Calculated properties

* pristine Cu(100) compared to a-SiO₂ with a surface OH density of 4.1 per nm², initial uptake of tetrakis(ethylmethylamido)hafnium with no inhibitor, at 10 Pa precursor: transition-state theory on optB88-vdW//r2SCAN+rVV10 (no better than guessing on published processes) (remark: r2SCAN+rVV10 missed its lab check on sticking probabilities; first steps on ideal surfaces, not a film's selectivity; one patch of a glass that a learned potential made; the limits are for a further step that takes 1 s or no time; the slab has a lower form; this approach missed its lab check on selectivity; uptake on Cu(100) may be too high; uptake on SiO2 may be too high) lower bound on the orders of magnitude by which uptake is faster on Cu(100) than on SiO₂ at 250 °C -1.1, lower bound on the orders of magnitude by which uptake is faster on Cu(100) than on SiO₂ at 350 °C -2.4
* clean copper (111) surface, reaction [C4H9S]* + Cu(hfac)2 → hfac* + [C4H9S]Cu(hfac)* (Cu(hfac)2 = bis(hexafluoroacetylacetonato)copper) at a full inhibitor layer of butanethiol (bound by BuSH → C4H9S* + ½ H2; 6.1 per nm²), 1.48 nm² supercell, gas pressure 10 Pa: transition-state theory on rev-vdW-DF2//r2SCAN+rVV10 (remark: not checked against measurements; a higher saddle may lie on the way; a product has no bond to the surface, and might desorb; a surface atom is drawn up, over an unknown barrier; an inhibitor lifts off the surface, over an unknown barrier; from a constrained structure, not a true saddle; includes a rearrangement of the surface; the product can fall back, so it assumes a further step that takes 1 s; the top may be a constrained point on the way into the layer; with estimated vibrations) log10 of the net rate per site in s⁻¹ at 150 °C, ignoring competing reactions -17.0, log10 of the net rate per site in s⁻¹ at 250 °C, ignoring competing reactions -16.1, log10 of the net rate per site in s⁻¹ at 350 °C, ignoring competing reactions -15.7
* amorphous Al₂O₃ surface with an OH density of 7.2 nm⁻², reaction O-H* + InCp → O-In* + CpH (InCp = (cyclopentadienyl)indium) at a full inhibitor layer of (dimethylamino)trimethylsilane (bound by SiMe3(NMe2) + H* → SiC3H9* + C2H7N; 2.7 per nm²), less one molecule per cell,, 1.11 nm² supercell, gas pressure 10 Pa: transition-state theory on HSE06-D3(BJ)//r2SCAN+rVV10 (remark: not checked against measurements; one patch of a glass that a learned potential made; the slab has a lower form; with estimated vibrations) Arrhenius activation energy of the surface reaction starting from the adsorbed state at 250 °C 0.76 eV, log k (base 10, k in s⁻¹) for the surface reaction from the adsorbed state at 250 °C 5.1, base-10 logarithm of the reverse rate coefficient in s⁻¹ at 250 °C 2.3, Ea for desorption of the gaseous product (Arrhenius, 250 °C) 0.55 eV, log10 of the rate coefficient for desorption of the gaseous product in s⁻¹ at 250 °C 11.0, log10 of the probability of reaction per gas-surface collision at 250 °C -2.6
* clean C54-TiSi₂(001), reaction C2H5O* → C2H4 + OH* at a full inhibitor layer of ethanol (bound by EtOH → C2H5O* + H*; 5.1 per nm²), 1.57 nm² of surface per supercell: transition-state theory on rev-vdW-DF2//r2SCAN+rVV10 (remark: r2SCAN+rVV10 missed its lab check on layers' densities and losses; the slab has a lower form) Ea for desorption of the gaseous product (Arrhenius, 250 °C) 0.24 eV, log10 of the rate coefficient for desorption of the gaseous product in s⁻¹ at 250 °C 12.8
* hydroxylated monoclinic HfO2(-111), with 2.3 terminal OH and 2.3 bridging OH per nm², reaction O-H* + MoF6 → O-MoF5* + HF (with that O pulled off the surface), 1.31 nm² cell, gas at 10 Pa: transition-state theory on HSE06-D3(BJ)//r2SCAN+rVV10 (remark: r2SCAN+rVV10 missed its lab check on sticking probabilities; a lower path may exist; includes a rearrangement of the surface; the adsorbed and transition states count from slightly different forms of the surface; the adsorbed molecule has a nearly broken bond; with estimated vibrations) log10 of the net rate per site in s⁻¹ at 150 °C, ignoring competing reactions 4.2, log10 of the net rate per site in s⁻¹ at 250 °C, ignoring competing reactions 4.2, log10 of the net rate per site in s⁻¹ at 350 °C, ignoring competing reactions 4.2, log10 of the net rate per site in s⁻¹ at 450 °C, ignoring competing reactions 4.1
* amorphous Si₃N₄ bearing 4.3 fluorine atoms and 4.3 NH groups per square nanometer, reaction Ru(dmbd)(CO)3 → Ru(dmbd)(CO)2* + CO (Ru(dmbd)(CO)3 = tricarbonyl(2,3-dimethylbutadiene)ruthenium), 1.16 nm² supercell, gas pressure 10 Pa: transition-state theory on HSE06-D3(BJ)//r2SCAN+rVV10 (remark: r2SCAN+rVV10 missed its lab check on sticking probabilities; a higher saddle may lie on the way; an unconfirmed saddle; an upper limit; its edge-sharing tetrahedra may be unusually reactive; one patch of a glass that a learned potential made; the slab has a lower form) log10 of the net rate per site in s⁻¹ at 150 °C, ignoring competing reactions -11.8, log10 of the net rate per site in s⁻¹ at 250 °C, ignoring competing reactions -9.6, log10 of the net rate per site in s⁻¹ at 350 °C, ignoring competing reactions -8.2, log10 of the net rate per site in s⁻¹ at 450 °C, ignoring competing reactions -7.1
* clean tungsten (110) surface, reaction C6H5* + H2O → C6H6 + OH* at a full inhibitor layer of C6H6 (bound by C6H6 → C6H5* + ½ H2; 2.7 per nm²), 1.48 nm² of surface per supercell: r2SCAN+rVV10 qB(reacting O, TS) from Bader charge analysis -1.21 e, qB(reacting H, TS) from Bader charge analysis 0.47 e
* wurtzite CoO(0001) with 5.7 bridging OH per nm² (a model of cobalt's native oxide), tricarbonyl(trimethylenemethane)ruthenium adsorbed on a full inhibitor layer of butylphosphonic acid (bound by BuPO3H2 → PC4H10O3* + H*; 2.8 per nm²), 1.40 nm² cell, gas at 10 Pa: transition-state theory on r2SCAN+rVV10 (remark: not checked against measurements; with estimated vibrations) lg θeq for molecular adsorption at 250 °C, with no reactions considered -8.5
* GaN(0001) with a mixed 3:1 OH:H₂O termination, one group on every top Ga atom, bis(ethylcyclopentadienyl)ruthenium adsorbed, 1.05 nm² of surface per supercell: r2SCAN+rVV10 (remark: not checked against measurements; the polar slab has an unscreened field; the slab has a lower form) adsorption energy of the intact molecule, negative when bound -0.84 eV
* bare Pt(111), MoCl5 adsorbed on a full inhibitor layer of butylphosphonic acid (bound by BuPO3H2 → PC4H10O3* + ½ H2; 4.8 per nm²), less one molecule per cell,, 1.67 nm² cell, gas at 10 Pa: transition-state theory on rev-vdW-DF2//r2SCAN+rVV10 (remark: not checked against measurements; the reference layer relaxed to a lower form; with estimated vibrations) lg θeq for molecular adsorption at 400 °C, with no reactions considered -4.5
* clean molybdenum (110) surface, reaction C9H13O3Si* + H2 → SiPh(OMe)3 + H* at a full inhibitor layer of trimethoxy(phenyl)silane (bound by SiPh(OMe)3 → SiC9H13O3* + ½ H2; 1.3 per nm²), 1.54 nm² of surface per supercell: RPBE//r2SCAN+rVV10 (remark: r2SCAN+rVV10 missed its lab check on layers' densities and losses) final-state energy with products adsorbed, relative to reactants at infinite separation -0.78 eV, ΔE, separated reactants → separated products -0.37 eV, energy required to desorb the gaseous product 0.42 eV
* bare Ru(0001), reaction RuO4 → RuO3* + O* at a full inhibitor layer of 1-octanethiol (bound by OctSH → C8H17S* + ½ H2; 5.7 per nm²), less one molecule per cell,, 1.57 nm² cell, gas at 10 Pa: transition-state theory on rev-vdW-DF2//r2SCAN+rVV10 (remark: not checked against measurements; from a constrained structure, not a true saddle; its electronic state is in doubt; the product can fall back, so it assumes a further step that takes 1 s; the reference layer relaxed to a lower form; with estimated vibrations) log10 of the net rate per site in s⁻¹ at 150 °C, ignoring competing reactions 2.8, log10 of the net rate per site in s⁻¹ at 250 °C, ignoring competing reactions 2.4, log10 of the net rate per site in s⁻¹ at 350 °C, ignoring competing reactions 2.1
* amorphous Ta2O5 with 4.7 OH per nm², carrying the product of O-H* + Ru(acac)3 → O-Ru(acac)2* + Hacac, reaction Ru(acac)2* + H2 → RuH(acac)* + Hacac, 1.27 nm² cell, gas at 10 Pa: transition-state theory on optB88-vdW//r2SCAN+rVV10 (remark: not checked against measurements; a higher saddle may lie on the way; a structure isn't fully relaxed; an unconfirmed saddle; from a constrained structure, not a true saddle; one patch of a glass that a learned potential made; the slab has a lower form) log10 of the probability of reaction per gas-surface collision at 250 °C -11.2
* hydrogen-passivated Si₀.₅Ge₀.₅(100)-(2×1) surface with a single H on every dimer atom, GeCl4 adsorbed, 1.22 nm² supercell, gas pressure 10 Pa: transition-state theory on optB88-vdW//r2SCAN+rVV10 (remark: not checked against measurements; one random arrangement of the alloy) lg θeq for molecular adsorption at 250 °C, with no reactions considered -8.2
* bare W-terminated WC(0001), HfCl4 adsorbed on a full inhibitor layer of aniline (bound by aniline → C6H6N* + ½ H2; 3.4 per nm²), less one molecule per cell,, 0.88 nm² of surface per supercell: rev-vdW-DF2//r2SCAN+rVV10 (remark: not checked against measurements; the layer has a lower form) adsorption energy of the intact molecule, negative when bound -1.71 eV
* SiO₂ (amorphous, dried, strained exposed Si, 1.4 free OH/nm²), bis(ethylcyclopentadienyl)ruthenium adsorbed on a full inhibitor layer of aniline (bound by aniline → C6H6N* + H*; 1.4 per nm²), less one molecule per cell,, 1.45 nm² of surface per supercell: transition-state theory on optB88-vdW//r2SCAN+rVV10 (remark: not checked against measurements; crowded by its periodic images; one patch of a glass that a learned potential made; the slab has a lower form; with estimated vibrations) kB T² d ln k_des/dT for molecular desorption at 250 °C 1.28 eV, log10 of the molecular desorption rate constant in s⁻¹ at 150 °C 3.0, log10 of the molecular desorption rate constant in s⁻¹ at 250 °C 5.9, log10 of the molecular desorption rate constant in s⁻¹ at 350 °C 7.9